| formula | space group | system | theory | remark | result |
|---|---|---|---|---|---|
| InGaZnO4 (amorphous, low density, 5.24 g/cm³) | - | O atom (bonded to 1 In, 1 Ga and 1 Zn; 3.05 Å from the defect) at an O vacancy (charge +2; the missing O was bonded to 2 Ga and 1 Zn; nearest metals Zn at 2.3 Å, Ga at 2.5 Å, Ga at 2.7 Å, In at 3.3 Å and Ga at 3.8 Å) | HSE06 on r2SCAN geometries | such values missed their lab check; a learned potential made the glass; includes a lasting rearrangement of the glass | electric quadrupole coupling constant C_Q of the O-17 nucleus 5.53 MHz |
| freestanding (001)-oriented Hf0.5Zr0.5O2 thin film 6 cation layers thick, cut from the ferroelectric orthorhombic Pca2_1 phase | - | polar axis c, Hf and Zr in alternate planes, with 1 × (O replaced by N on the positive face and O replaced by F on the negative face) per 26 Å² cell | r2SCAN+rVV10 | not checked against measurements | layer-averaged cation Bader charge (cation layer 1, numbered from the positive face of the polarisation) 2.51 e; layer-averaged cation Bader charge (cation layer 2, numbered from the positive face of the polarisation) 2.60 e; layer-averaged cation Bader charge (cation layer 3, numbered from the positive face of the polarisation) 2.67 e; layer-averaged cation Bader charge (cation layer 4, numbered from the positive face of the polarisation) 2.67 e; layer-averaged cation Bader charge (cation layer 5, numbered from the positive face of the polarisation) 2.67 e; layer-averaged cation Bader charge (cation layer 6, numbered from the positive face of the polarisation) 2.64 e |
| bare RuAl (110) substrate | - | surface Al atom (bonded to 6 Ru and 3 Al, and to Ti of the adsorbate; 0.2 Å below the adsorbate-free surface's top heavy atom; one of 2 alike) beside intact adsorbed TiI4, coverage 1.00 per nm² | RPBE ΔSCF on r2SCAN+rVV10 geometries | its lab check passed, but had no case like this; partly dissociated, with a bond stretched by over 18%; its calibration, in a metal, may not carry over; at best metastable, as a reacted form is lower | Al 2p3/2 XPS peak position on a Fermi-referenced binding-energy scale calibrated with one measured line 71.64 eV |
| Mg-doped wurtzite ZnO with Mg on 16.7% of cation sites | - | stress-free, one quasi-random Zn40Mg8O48 cell, lowest unconstrained path found for polarization reversal in 48 formula units | r2SCAN+rVV10 | not checked against measurements | ferroelectric switching energy barrier 62.5 meV per formula unit |
| O vacancy near the interface of a Hf0.5Zr0.5O2 and SiO2 bilayer on Si(001), Hf0.5Zr0.5O2 outermost | - | 3.7 Å into the amorphous Hf0.5Zr0.5O2 from interface 3, the second interface of SiO2 with Hf0.5Zr0.5O2, at a site bonded to 2 Hf + 1 Zr | HISS | one site in one model; shallow levels aren't counted; a lower structure may be missing | equilibrium charge state at EF = E_VBM of Si 2 e; charge state of lowest formation energy at the Si conduction band minimum 0.00 e |
| cubic Mo3Si | Pm-3n, #223 | off-center substitutional Cl at the Mo site | r2SCAN | not checked against measurements | formation energy relative to the most stable Cl site in the extreme Mo-rich limit, where a native defect has zero formation energy 1.39 eV; formation energy relative to the most stable Cl site in the extreme Si-rich limit, where a native defect has zero formation energy 0.00 eV; formation energy above that of the most favorable Cl site, for chemical potentials at the middle of their allowed range 0.00 eV |
| gaseous Si5H12 | - | name: neopentasilane | binary-encounter-Bethe (BEB) theory on Hartree-Fock orbitals with an ωB97M-V threshold | not checked against measurements | total ionisation cross section σ_ion for 10 eV electrons 0.178 Å²; total ionisation cross section σ_ion for 12 eV electrons 1.48 Å²; total ionisation cross section σ_ion for 15 eV electrons 4.38 Å²; total ionisation cross section σ_ion for 20 eV electrons 9.93 Å²; total ionisation cross section σ_ion for 30 eV electrons 17.1 Å²; total ionisation cross section σ_ion for 50 eV electrons 21.2 Å² |
| exchange reaction C3H4O4 + [Sb(OH)4]⁻ ⇌ H2O + [Sb(C3H2O4)(OH)2(H2O)]⁻ in aq. solution | - | ligand, in any protonation state: malonate | PBE0-D3(BJ)/SMD//B3LYP-D4 with no outer waters | not checked against measurements, and ωB97M-V/SMD's mean absolute error on binding constants is 8.1 log units | log_10 K (25 °C) 11.1 |
| a-InGaZnO (In:Ga:Zn = 4:1:1) | - | O atom (neighbours Ga at 1.87 Å (which has 5 O), In at 2.08 Å (6 O), In at 2.14 Å (5 O); 2.56 Å from the defect) at an O vacancy (charge 0; the missing O was bonded to 3 In and 1 Zn; nearest metals In at 1.7 Å, In at 2.1 Å, Zn at 2.3 Å, In at 2.4 Å and Zn at 3.3 Å), 1 eV broadening, energy scale calibrated to ZnO's measured peak | r2SCAN with half a core hole | such values missed their lab check; a learned potential made the glass; it may ionize in a larger cell | rising-edge energy at 0.25 Mb in the O K-edge absorption spectrum 531.95 eV; E_centroid (O K-edge XAS, 528–548 eV) 538.72 eV; 1st peak energy in O K-XANES (of 2 peaks) 533.9 eV; E_peak (O K-edge XAS, 2nd of 2 peaks) 545.8 eV |
| the reaction Rh(EtCp)(chd)* + H* → Rh(chd)* + EtCpH* on Rh(111) | - | EtCpH: 1-ethylcyclopentadiene, chd: 1,3-cyclohexadiene | harmonic transition-state theory on r2SCAN+rVV10//rev-vdW-DF2 | the same calculation in rev-vdW-DF2 missed its lab check on barriers; the path may rise further; only an estimate, as no saddle converged; the slab's lower magnetic state isn't used | log10 of the forward reaction rate per site in s⁻¹ at unit coverages and 200 °C 5.6; log10 of the forward reaction rate per site in s⁻¹ at unit coverages and 300 °C 6.8; log10 of the forward reaction rate per site in s⁻¹ at unit coverages and 400 °C 7.7; lg(k_rev/s⁻¹) at 300 °C, site-normalised, unit coverages -5.2 |
| conversion of adsorbed Ta(CH3)3Cl2 and adsorbed AlCl3 into adsorbed Ta(CH3)3Cl and adsorbed AlCl4 on Al-terminated Al3Ta(110) | - | - | harmonic transition-state theory on rev-vdW-DF2 | this method missed its lab check on barriers; the barrier may be too low, as DFT didn't follow the whole path | lg(k_rev/s⁻¹) at 300 °C, site-normalised, unit coverages -4.1 |
| bare C54-TiSi2(001) | - | reaction Mo(cht)(CO)3 → Mo(cht)(CO)2* + CO* (Mo(cht)(CO)3 = tricarbonyl(cycloheptatriene)molybdenum), 1.57 nm² cell | r2SCAN+rVV10 | this method missed its lab check on barriers; a lower, reacted state exists; a structure isn't fully relaxed; includes a rearrangement of the surface; other bonds change too; the adsorbed molecule has a nearly broken bond; the slab has a lower form | activation energy Ea referenced to the adsorbed state 0.34 eV |
| organosilicate glass (SiCOH) with CH3/Si = 2/3 (Si27C18O45H54 model) | - | reaction Si-CH3 + HBr → Si-Br + CH4 of one molecule with one Si-CH3 bond, at one 1.85 Å bond picked for a low transition state, with the attacked Si bonded to 3 O and 1 C, and the leaving C to 3 H and 1 Si at angles of 110°, 111° and 112° to the bond | r2SCAN on r2SCAN+rVV10 geometries | barely checked against measurements; the glass is a bond-switching model; probably about 0.2 eV too low, to judge by coupled cluster on molecules | transition-state energy relative to the gas-phase molecule and pristine glass 1.47 eV; activation energy relative to the molecule's lowest-energy state next to the bond 1.55 eV |
| hexafluoroacetylacetone (enol) adsorbed on bare cubic TaN(100), distorted | - | coverage 0.65 per nm², intact | vdW-DF2 | the thin slab distorts; the surface is metastable, as it has a lower form | shortest bond from adsorbate O to surface Ta 2.09 angstrom |
| the gas-phase protolysis Co(acac)2 + HCOOH → Co(HCOO)(acac) + Hacac | - | Hacac: acetylacetone (enol), acac: acetylacetonate | transition-state theory with Eckart tunneling on ωB97M-V//ωB97X-D3(BJ) | this method missed its lab check on rates; overstated, as the saddle lies below the reactants | log10 k_HPL at 100 °C (k in cm³/molecule/s) -13.8; log10 k_HPL at 200 °C (k in cm³/molecule/s) -13.7; log10 k_HPL at 300 °C (k in cm³/molecule/s) -13.8; log10 k_HPL at 400 °C (k in cm³/molecule/s) -13.9 |
| monoclinic Ga2O3 | C2/m, #12 | β-gallia-type structure, axes b < c < a, β = 104°, in shear on (100) along [001], other stresses relaxed | r2SCAN | - | strain perpendicular to the slip plane at a shear strain of 1.4% 0.1 %; strain perpendicular to the slip plane at a shear strain of 3.5% 0.3 %; strain perpendicular to the slip plane at a shear strain of 7% 0.8 %; strain perpendicular to the slip plane at a shear strain of 10.5% 1.4 %; strain perpendicular to the slip plane at a shear strain of 14% 2.3 %; strain perpendicular to the slip plane at a shear strain of 17.5% 3.3 % |
| gas-phase reaction InMe2 → InMe + Me | - | - | PBE0-D3(BJ) | not checked against measurements | BDE at 298 K 112.4 kJ/mol; reaction entropy at a temperature of 298 K and a pressure of 1 bar 114 J/(mol K) |
| COOH adsorbed on Ni/Si-terminated NiSi(010) (axes b < a < c) | - | - | r2SCAN+rVV10//rev-vdW-DF2 | the same calculation in rev-vdW-DF2 missed its lab check | formation energy relative to H2O(g), CH4(g) and H2(g) 1.00 eV |
| Cd–Ba pair (neutral atoms, isolated) | - | lowest electronic state found, spin-unrestricted | scalar-relativistic LDA | unlike r2SCAN's | N↑ − N↓ at 0.6 Å separation 2; N↑ − N↓ at 3 Å separation 0.00; N↑ − N↓ at 3.25 Å separation 0.00 |
| the reaction C2H2* → 2 CH* on Ir(111) precovered with 16.5 Si per nm² | - | 1.03 nm² cell | harmonic transition-state theory on r2SCAN+rVV10//rev-vdW-DF2 | the same calculation in rev-vdW-DF2 missed its lab check on clean surfaces' barriers; the surface itself rearranges; the layer has a lower arrangement that the search missed; the layer is metastable | log10 of the forward rate constant in s⁻¹ at 200 °C -6.6; log10 of the forward rate constant in s⁻¹ at 300 °C -3.1; log10 of the forward rate constant in s⁻¹ at 400 °C -0.6 |
| CH3N adsorbed on Cu(111) | - | - | rev-vdW-DF2 | - | shortest N–Cu bond length between adsorbate and surface 1.91 angstrom; intra-adsorbate C–H bond length 1.10 angstrom; intra-adsorbate C–N bond length 1.46 angstrom |
| elementary step BH2F* + * → BH2* + F* on Mo(111) | - | - | harmonic transition-state theory on rev-vdW-DF2 | this method missed its lab check on barriers | log10 of the forward rate constant in s⁻¹ at 200 °C 12.2; log10 of the forward rate constant in s⁻¹ at 300 °C 12.3; log10 of the forward rate constant in s⁻¹ at 400 °C 12.5; lg(k_rev/s⁻¹) at 300 °C, site-normalised, unit coverages 6.0; reactive sticking coefficient at 300 °C (log10) 0.0 |
| monoclinic As2Se3 | P2_1/c, #14 | carbon interstitial defect, in the growth that favours it most, with chemical potentials relative to the elements of 0 eV for C | r2SCAN+rVV10 with HSE06 band edges | a lower state may be missing; not checked against measurements | formation energy (charge +2, Fermi level at VBM) 2.12 eV; formation energy (charge +1, Fermi level at VBM) 2.64 eV; formation energy (charge 0, Fermi level at VBM) 2.98 eV; formation energy (charge -1, Fermi level at VBM) 4.10 eV; formation energy (charge -2, Fermi level at VBM) 5.49 eV; formation energy (EF = Eg/2) 2.98 eV |
| the gas-phase dissociation C2H5I → C2H5 + I | - | parent molecule: iodoethane | ωB97M-V//ωB97X-D3(BJ) | not checked against measurements | bond cleavage energy at 0 K 2.28 eV |